Calculated properties

Compound, Space group, Theory, Result
tetragonal ThPd6Pb, P4/mmm, r²SCAN, Th 6d electron count per atom (filled states) 2.6; normalized first moment of the occupied Th 6d projected density of states about EF -3.61 eV; Th 5f electron count per atom (filled states) 0.7; normalized first moment of the occupied Th 5f projected density of states about EF -2.92 eV; Pd 4d electron count per atom (filled states) 9.3; normalized first moment of the occupied Pd 4d projected density of states about EF -3.11 eV
CrVO4, P21, r2SCAN+U, Cr 3d electron count per atom (filled states) 4.0; centroid of the occupied Cr 3d PDOS (E_VBM = 0) -2.74 eV; V 3d electron count per atom (filled states) 2.8; centroid of the occupied V 3d PDOS (E_VBM = 0) -4.84 eV; O 2p electron count per atom (filled states) 4.8; centroid of the occupied O 2p PDOS (E_VBM = 0) -3.99 eV
tetragonal LaPd12, I4/mmm, r²SCAN, La 5d electron count per atom (filled states) 1.8; normalized first moment of the occupied La 5d projected density of states about EF -2.69 eV; La 4f electron count per atom (filled states) 0.2; normalized first moment of the occupied La 4f projected density of states about EF -1.84 eV; Pd 4d electron count per atom (filled states) 9.3; normalized first moment of the occupied Pd 4d projected density of states about EF -2.45 eV
tetragonal Ta2Ir2AlSb, I-42d, r²SCAN, Sb 5s electron count per atom (filled states) 1.5; centroid of the occupied Sb 5s PDOS (E_VBM = 0) -10.43 eV; Sb 5p electron count per atom (filled states) 3.5; centroid of the occupied Sb 5p PDOS (E_VBM = 0) -4.03 eV
tetragonal La2Rh3AuGe4, P-4m2, r²SCAN, Au 5d electron count per atom (filled states) 9.5; normalized first moment of the occupied Au 5d projected density of states about EF -5.37 eV; Ge 4s electron count per atom (filled states) 1.4; normalized first moment of the occupied Ge 4s projected density of states about EF -8.98 eV; Ge 4p electron count per atom (filled states) 2.8; normalized first moment of the occupied Ge 4p projected density of states about EF -3.28 eV
orthorhombic Ba2BiAlSe5, Cmc21, r2SCAN+rVV10, Se 4p electron count per atom (filled states) 4.9; centroid of the occupied Se 4p PDOS (E_VBM = 0) -1.68 eV
tetragonal Gd2FeCoSi2, P-4m2, r²SCAN, Gd 5d electron count per atom (filled states) 2.3; normalized first moment of the occupied Gd 5d projected density of states about EF -2.14 eV; Gd 4f electron count per atom (filled states) 7.0; normalized first moment of the occupied Gd 4f projected density of states about EF -4.94 eV; Fe 3d electron count per atom (filled states) 6.9; normalized first moment of the occupied Fe 3d projected density of states about EF -1.95 eV
tetragonal Ca2Ni3CuGa4, P-4m2, r²SCAN, Ni 3d electron count per atom (filled states) 8.9; normalized first moment of the occupied Ni 3d projected density of states about EF -1.82 eV; Cu 3d electron count per atom (filled states) 9.7; normalized first moment of the occupied Cu 3d projected density of states about EF -3.49 eV; Ga 4s electron count per atom (filled states) 1.4; normalized first moment of the occupied Ga 4s projected density of states about EF -6.59 eV
SrErCuTe3, Cmcm, r2SCAN+rVV10, Er 5d electron count per atom (filled states) 2.0; Cu 3d electron count per atom (filled states) 9.8; centroid of the occupied Cu 3d PDOS (E_VBM = 0) -2.31 eV; Te 5s electron count per atom (filled states) 1.8; centroid of the occupied Te 5s PDOS (E_VBM = 0) -11.18 eV; Te 5p electron count per atom (filled states) 4.9
orthorhombic SrMg4Au, Pmma, r²SCAN, Au 5d electron count per atom (filled states) 9.8; normalized first moment of the occupied Au 5d projected density of states about EF -5.21 eV
triclinic Re2OBr8, P-1, r2SCAN+rVV10, Re 5d electron count per atom (filled states) 5.0; normalized first moment of the occupied Re 5d projected density of states about EF -3.61 eV; O 2p electron count per atom (filled states) 4.6; normalized first moment of the occupied O 2p projected density of states about EF -6.36 eV; Br 4p electron count per atom (filled states) 5.2; normalized first moment of the occupied Br 4p projected density of states about EF -2.67 eV
tetragonal WCrRh6, P4/mmm, r²SCAN, W 5d electron count per atom (filled states) 4.7; normalized first moment of the occupied W 5d projected density of states about EF -3.52 eV; Cr 3d electron count per atom (filled states) 4.9; normalized first moment of the occupied Cr 3d projected density of states about EF -2.14 eV; Rh 4d electron count per atom (filled states) 8.2; normalized first moment of the occupied Rh 4d projected density of states about EF -3.15 eV
cubic YPt4Sn12, Im-3, r²SCAN, Y 4d electron count per atom (filled states) 2.0; normalized first moment of the occupied Y 4d projected density of states about EF -2.08 eV; Pt 5d electron count per atom (filled states) 9.0; normalized first moment of the occupied Pt 5d projected density of states about EF -3.75 eV; Sn 5s electron count per atom (filled states) 1.5; normalized first moment of the occupied Sn 5s projected density of states about EF -7.14 eV
orthorhombic AgZrTiS4, Imm2, r²SCAN, Ag 4d electron count per atom (filled states) 9.7; normalized first moment of the occupied Ag 4d projected density of states about EF -4.39 eV; Zr 4d electron count per atom (filled states) 2.6; Ti 3d electron count per atom (filled states) 2.6; normalized first moment of the occupied Ti 3d projected density of states about EF -3.08 eV; S 3p electron count per atom (filled states) 4.7
monoclinic K3AuCl6, P21/c, r2SCAN+rVV10, K 3p electron count per atom (filled states) 6.0; centroid of the occupied K 3p PDOS (E_VBM = 0) -11.48 eV; Au 5d electron count per atom (filled states) 9.0; centroid of the occupied Au 5d PDOS (E_VBM = 0) -3.68 eV; Cl 3p electron count per atom (filled states) 5.6; centroid of the occupied Cl 3p PDOS (E_VBM = 0) -1.44 eV
Tb2CoGe2, C2/m, r²SCAN, Ge 4p electron count per atom (filled states) 3.0; normalized first moment of the occupied Ge 4p projected density of states about EF -2.73 eV
monoclinic Ti2(PO4)2(SeO4), Cc, r²SCAN, O 2p electron count per atom (filled states) 4.9; centroid of the occupied O 2p PDOS (E_VBM = 0) -2.84 eV
monoclinic SrCa3Zn, Cm, r²SCAN, Zn 3d electron count per atom (filled states) 10; normalized first moment of the occupied Zn 3d projected density of states about EF -7.22 eV
tetragonal Tl9InTe6, I4/m, r2SCAN+rVV10, Tl 6s electron count per atom (filled states) 1.8; normalized first moment of the occupied Tl 6s projected density of states about EF -5.27 eV; Tl 6p electron count per atom (filled states) 1.2; In 5s electron count per atom (filled states) 1.2; normalized first moment of the occupied In 5s projected density of states about EF -5.45 eV; In 5p electron count per atom (filled states) 1.6
triclinic MgMnF5, P-1, r2SCAN+U, Mn 3d electron count per atom (filled states) 4.7; centroid of the occupied Mn 3d PDOS (E_VBM = 0) -3.43 eV; F 2p electron count per atom (filled states) 5.7; centroid of the occupied F 2p PDOS (E_VBM = 0) -3.52 eV
orthorhombic CaLaCu10, Pmmm, r²SCAN, La 5d electron count per atom (filled states) 2.5; normalized first moment of the occupied La 5d projected density of states about EF -2.86 eV; La 4f electron count per atom (filled states) 0.2; normalized first moment of the occupied La 4f projected density of states about EF -2.53 eV; Cu 3d electron count per atom (filled states) 9.8; normalized first moment of the occupied Cu 3d projected density of states about EF -3.19 eV
ZrTa6Sn6, P6/mmm, r²SCAN, Sn 5p electron count per atom (filled states) 2.8; normalized first moment of the occupied Sn 5p projected density of states about EF -3.48 eV
Er2MgSe4 spinel, -, r2SCAN+rVV10, Er 5d electron count per atom (filled states) 1.8; Se 4p electron count per atom (filled states) 4.9; centroid of the occupied Se 4p PDOS (E_VBM = 0) -1.83 eV
cubic Ba6Bi2ON, Fm-3m, r2SCAN+rVV10, Ba 5p electron count per atom (filled states) 5.9; normalized first moment of the occupied Ba 5p projected density of states about EF -14.56 eV; Bi 6s electron count per atom (filled states) 1.8; normalized first moment of the occupied Bi 6s projected density of states about EF -10.93 eV; Bi 6p electron count per atom (filled states) 4.7; normalized first moment of the occupied Bi 6p projected density of states about EF -2.50 eV